Computed values

| compound | symmetry | system | functional | result |
|---|---|---|---|---|
| WPt3 | Pm-3m | using the WNi3 cell parameters | DFT-PBEsol | lowest optical phonon at the zone centre (negative if imaginary) 202.0 cm⁻¹ |
| Sc2InGaN4 | C2/m | - | DFT-r2SCAN | lowest optical phonon at the zone centre (negative if imaginary) 109.3 cm⁻¹; mean lattice thermal conductivity at 300 K 5.268 W/(m K); mean lattice thermal conductivity at 300 K with a single isotope of each element 5.274 W/(m K) |
| Cd5S4Te | P3m1 | - | MACE-MPA-0 (machine-learned potential) | lowest optical phonon at the zone centre (negative if imaginary) 14.19 cm⁻¹ |
| RbLi2Bi | R-3m | - | PBEsol+D3(BJ) | lowest optical phonon at the zone centre (negative if imaginary) 51.89 cm⁻¹ |